Calculated properties

Ti<sub>2</sub>C (Fd-3m, #227) was studied in DFT-r2SCAN, where its net magnetic moment equals 0.00 μB/atom.
Mg4Zn4TeS7 (F-43m) was studied in DFT-r2SCAN, where its net magnetic moment equals 0.00 μB/atom.
Within r²SCAN+rVV10, low-pressure Mg<sub>3</sub>BN<sub>3</sub>(10-10) covered by face-centered cubic Al(110) (remark: this method failed a lab check: work of separation) is found to have a work of separation of 1.21 J/m².
Within r²SCAN+rVV10, a KI(100)/Cs2PtCl6(100) stack is found to have a work of separation of 0.138 J/m², a shortest distance across of 3.66 Å and an interface dipole of 0.452 eV.
TlInTeO<sub>6</sub> (P321, #150) (carriers: electrons) was studied in HSE06 with spin-orbit coupling where it matters, over all directions, where its mean electron effective mass equals 0.21 m_e.
Within r²SCAN+rVV10 with HSE06 band edges, a cubic CaO(100)/high-temperature BaSiO<sub>3</sub>(001) junction is found to have a valence offset (film less substrate) of 1.93 eV and a conduction offset (film less substrate) of 0.787 eV.
monolayer SnO on Sc(0001) was studied in r²SCAN+rVV10, where its unrelaxed work of separation equals 1.40 J/m², its spacing equals 2.66 Å, its work function of the contact equals 3.73 eV and its change of vacuum level on adding the sheet equals 0.141 eV.
Within DFT-r2SCAN, spinel ZnIn<sub>2</sub>O<sub>4</sub> is found to have a bulk modulus of 157 GPa.
Within r²SCAN+rVV10, tetragonal Ba<sub>2</sub>SnO<sub>4</sub>(001) covered by cubic CaO(100) is found to have a work of separation of 0.531 J/m², a shortest distance across of 2.49 Å and an interface dipole of 0.588 eV.
Within r²SCAN+rVV10, NdMg3Pt2 (P6/mmm) (partner: Mg(0001), face: (0 0 1)) is found to have a work of adhesion to Mg(0001) by r2SCAN+rVV10 of 2.30 J/m².
the Cd<sub>0.6875</sub>Zn<sub>0.3125</sub>Se/Mg<sub>0.875</sub>Zn<sub>0.125</sub>Se heterojunction, pseudomorphic on Zn<sub>0.375</sub>Cd<sub>0.625</sub>Se(001) was studied in HSE06 + SOC, where its electron barrier from the first layer into the second equals 0.943 eV, its hole barrier from the first layer into the second equals 0.748 eV, its theoretical first layer's gap equals 1.57 eV and its theoretical second layer's gap equals 3.26 eV.
Within DFT-r2SCAN, AlSbO<sub>4</sub> (I4<sub>1</sub>md, #109) is found to have a theoretical band gap of 2.35 eV.
Within r²SCAN+rVV10, tetragonal Zr<sub>3</sub>GeO<sub>8</sub>(001) covered by cubic YN(100) is found to have a work of separation of 1.75 J/m², a shortest distance across of 2.14 Å and an interface dipole of -1.91 eV.
Fm-3m K2Te(110) on Aem2 Bi2TeO5(100) was studied in r²SCAN+rVV10 with HSE06 band edges, where its valence offset (film less substrate) equals 1.29 eV and its conduction offset (film less substrate) equals 0.983 eV.
Within r²SCAN+rVV10, trigonal La<sub>2</sub>O<sub>3</sub>(01-11) covered by face-centered cubic Al(110) (remark: this method failed a lab check: work of separation) is found to have a work of separation of 1.09 J/m².
the rhombohedral Bi<sub>3</sub>Se<sub>4</sub>(0001)/cubic BaF<sub>2</sub>(111) interface, fit 2 was studied in r²SCAN+rVV10 with HSE06 band edges (remark: this method failed a lab check: a barrier's change between two metals on one substrate), where its electron barrier equals 4.69 eV and its hole barrier equals 4.14 eV.